Formula; Space group; System; Functional; Remark; Result
ZrHfMo; P3m1; -; PBEsol; -; "electronic DOS in a window of about ±0.2 eV centered on the Fermi energy 0.986 states/eV per atom; isotropic shear modulus μ (Hill approximation) 38.74 GPa; polycrystalline Young's modulus (Hill) 106.3 GPa; elastic tensor component C11 193.1 GPa; elastic tensor component C12 145.6 GPa; elastic tensor component C13 97.01 GPa"
Ti₂PtCuIn₂ intermetallic; P-6m2; -; HSE06; -; electronic DOS in a window of about ±0.2 eV centered on the Fermi energy 0.533 states/eV per atom
lanthanum rhodium phosphide LaRhP; P-6m2; -; r2SCAN; -; "electronic DOS in a window of about ±0.2 eV centered on the Fermi energy 0.619 states/eV per atom; mean Fermi speed 4.465 10⁵ m/s; Drude plasma energy ħω_p averaged over directions 4.423 eV; ωp (basal plane) 5.257 eV; bare c-axis plasma frequency ωp,c 1.848 eV; mean ρ0 × λ over crystal directions 13.47 10⁻¹⁶ Ω m²"
Ta3Cu2; I4/mmm; at 4 GPa; PBEsol; -; electronic DOS in a window of about ±0.2 eV centered on the Fermi energy 0.557 states/eV per atom
V₃Re intermetallic; P4/mmm; -; PBEsol; -; "electronic DOS in a window of about ±0.2 eV centered on the Fermi energy 0.803 states/eV per atom; mean Fermi speed 4.985 10⁵ m/s"
TiZr₃ intermetallic; Pmm2; -; r2SCAN; -; "electronic DOS in a window of about ±0.2 eV centered on the Fermi energy 0.956 states/eV per atom; Drude plasma energy ħω_p averaged over directions 3.680 eV; mean ρ0 × λ over crystal directions 15.04 10⁻¹⁶ Ω m²"
strontium niobium oxide Sr₂NbO₄; I4/mmm; keeping the Ba₂NbO₄ lattice; r2SCAN; -; electronic DOS in a window of about ±0.2 eV centered on the Fermi energy 0.480 states/eV per atom
Cu2As; Immm; -; HSEsol; -; "electronic DOS in a window of about ±0.2 eV centered on the Fermi energy 0.228 states/eV per atom; mean Fermi speed 9.505 10⁵ m/s"
Y₂VIr₃ intermetallic; R-3m; -; rMS-RPBEl; -; electronic DOS in a window of about ±0.2 eV centered on the Fermi energy 0.576 states/eV per atom
BaSr intermetallic; P6₃/mmc; -; MS-B86bl; -; electronic DOS in a window of about ±0.2 eV centered on the Fermi energy 1.425 states/eV per atom
TiAgB; Cmcm; +1.2% biaxial strain in the (100) plane; BLYP; -; electronic DOS in a window of about ±0.2 eV centered on the Fermi energy 0.459 states/eV per atom
Zr₆CuGa intermetallic; Pm-3; -; rSCAN; -; electronic DOS in a window of about ±0.2 eV centered on the Fermi energy 0.871 states/eV per atom
AgIr₂Sn₂ intermetallic; P-3m1; -; vdW-DF2; -; electronic DOS in a window of about ±0.2 eV centered on the Fermi energy 0.581 states/eV per atom
BaCuSn; P-6m2; -; AM05; -; "electronic DOS in a window of about ±0.2 eV centered on the Fermi energy 0.834 states/eV per atom; mean Fermi speed 3.675 10⁵ m/s"
lutetium carbide LuC₈; P6/mmm; -; HSE06; -; electronic DOS in a window of about ±0.2 eV centered on the Fermi energy 0.156 states/eV per atom
molybdenum gallium carbide Mo₂Ga₂C; P6₃/mmc; -; rev-vdW-DF2; -; electronic DOS in a window of about ±0.2 eV centered on the Fermi energy 0.420 states/eV per atom
silver indium antimonide AgInSb; Ima2; -; LDA; -; electronic DOS in a window of about ±0.2 eV centered on the Fermi energy 0.406 states/eV per atom
ZnGeSb; P-3m1; -; LDA; -; electronic DOS in a window of about ±0.2 eV centered on the Fermi energy 0.231 states/eV per atom
BaScAu₂Ga₂ intermetallic; P-3m1; -; r2SCAN; -; electronic DOS in a window of about ±0.2 eV centered on the Fermi energy 0.486 states/eV per atom
SrCuSi; P4/nmm; on the lattice of SrIrSi; LDA; doubtful: it relaxed to a cell whose proportions differ from the given one's by over 8%; electronic DOS in a window of about ±0.2 eV centered on the Fermi energy 0.505 states/eV per atom
Cr₂Mn intermetallic; Cmcm; under biaxial strain of -1.6% in the (010) plane; WC; -; electronic DOS in a window of about ±0.2 eV centered on the Fermi energy 1.222 states/eV per atom
Mg2Hf4CN; P-3m1; on the lattice of Mg2Ti4CN; r2SCAN; -; electronic DOS in a window of about ±0.2 eV centered on the Fermi energy 0.612 states/eV per atom
barium gold germanide Ba₂Au₃Ge; Pmm2; -; PBEsol+D3(BJ); doubtful: it relaxed to a cell whose proportions differ from the given one's by over 8%; electronic DOS in a window of about ±0.2 eV centered on the Fermi energy 0.467 states/eV per atom
strontium gold germanide Sr₂Au₃Ge; R-3m; (0001) plane strained biaxially by +1.5%, remaining dimensions unchanged; HSE06; -; "electronic DOS in a window of about ±0.2 eV centered on the Fermi energy 0.418 states/eV per atom; ΔE vs. the undeformed cell 4.517 meV/atom; avg. in-plane stress (+ = tension) 2.059 GPa"